crystal	space group	system	theory	lattice constant a [Å]	lattice constant c [Å]	density [g/cm³]	mean distance to the nearest neighbour [Å]	shortest distance from In to its first shell of neighbours [Å]	longest distance from In to its first shell of neighbours [Å]
As3 In5 N2	No. 160	under uniaxial strain of -0.8% in the [0001] direction	r²SCAN	3.996	49.55	6.012	2.358	2.155	2.635